Computed values

transition-state theory on optB88-vdW//r2SCAN+rVV10 (no better than guessing on published processes) predicts that the initial uptake of tetrakis(dimethylamido)hafnium with no inhibitor on bare W(110) versus AlN(0001), with NH2 on three in four of the top Al atoms and NH3 on the rest (partial pressure of the precursor: 10 Pa) (remark: r2SCAN+rVV10 missed its lab check on sticking probabilities; first steps on ideal surfaces, not a film's selectivity; this approach missed its lab check on selectivity; uptake on W(110) may be too high) has a base-10 logarithm of the uptake rate on W(110) relative to AlN at 150 °C of 7.1, a base-10 logarithm of the uptake rate on W(110) relative to AlN at 250 °C of 7.3 and a base-10 logarithm of the uptake rate on W(110) relative to AlN at 350 °C of 7.4.